Simulation summary

- Si: the Si(001) surface with 1 B and 3 Ge added, and 1 Si removed, structure 76ca84: DFT-r2SCAN energy relative to the starting structure -0.52 eV
- SiC: 4H-SiC with 3 H added and 1 Si removed, in charge state +1, structure 67870a: DFT-r2SCAN energy relative to the starting structure -2.61 eV
- SiO2: α-quartz with 2 N and 1 O added, structure 1d3eb5: DFT-r2SCAN energy relative to the starting structure -10.25 eV
- GaN: GaN with 2 C and 1 Si added, and 1 Ga and 1 N removed, in charge state +2, structure 0b7c1b: DFT-r2SCAN energy relative to the starting structure -1.69 eV
- HfO2: monoclinic HfO2 with 1 Ti added, and 1 Hf and 1 O removed, structure 3064fe: PBEsol energy relative to the starting structure -0.35 eV